Simulation summary

Co2PdNi3 (space group C2/m, monoclinic) by r²SCAN+rVV10 → density of states N(E) averaged over approximately E_F ± 0.2 eV 0.942 states/eV per atom, spin polarization near the Fermi level -72.30 %, highest spin moment of any atom 2.020 μB
Mg4La2PtAg(110) surface (space group Amm2, orthorhombic), film thickness 5.8 Å by r²SCAN+D3(BJ) → density of states N(E) averaged over approximately E_F ± 0.2 eV 0.750 states/eV per atom
Ta2AlC (space group R3m), (11-20) surface, 4.6 Å film by DFT-r2SCAN → density of states N(E) averaged over approximately E_F ± 0.2 eV 0.486 states/eV per atom
LaCoZn(10-10) surface (space group P-62m, hexagonal), film thickness 18.2 Å by DFT-r2SCAN → density of states N(E) averaged over approximately E_F ± 0.2 eV 0.615 states/eV per atom
hcp Sn(0001) surface, film thickness 10.7 Å by LDA+SOC → density of states N(E) averaged over approximately E_F ± 0.2 eV 0.582 states/eV per atom
ZrTa2N(100) surface (space group P4/nmm, tetragonal), film thickness 8.2 Å by DFT-PBEsol → density of states N(E) averaged over approximately E_F ± 0.2 eV 0.793 states/eV per atom
Ni3Cu4 (space group C2/m, monoclinic) by r²SCAN+rVV10 → density of states N(E) averaged over approximately E_F ± 0.2 eV 0.727 states/eV per atom, spin polarization near the Fermi level -48.33 %, highest spin moment of any atom 0.495 μB
Ir2Co, (110) film, approx. thickness: 9 Å, orientation: {100} (parent cubic basis) by MGGAC → density of states N(E) averaged over approximately E_F ± 0.2 eV 1.218 states/eV per atom, spin polarization near the Fermi level -9.01 %, highest spin moment of any atom 2.074 μB
ZrInSeS (space group R3m), (11-20) surface, 3.6 Å film by r²SCAN+SOC → density of states N(E) averaged over approximately E_F ± 0.2 eV 0.485 states/eV per atom
HfCoGe2 (space group P4/nmm), (101) surface, 10.4 Å film by DFT-r2SCAN → density of states N(E) averaged over approximately E_F ± 0.2 eV 0.581 states/eV per atom
La4HfAs5(100) surface (space group I4, tetragonal), film thickness 4.7 Å by DFT-HSE06 → density of states N(E) averaged over approximately E_F ± 0.2 eV 0.512 states/eV per atom
ScHfCu(100) surface (space group P4/nmm, tetragonal), film thickness 7.8 Å by DFT-r2SCAN → density of states N(E) averaged over approximately E_F ± 0.2 eV 1.189 states/eV per atom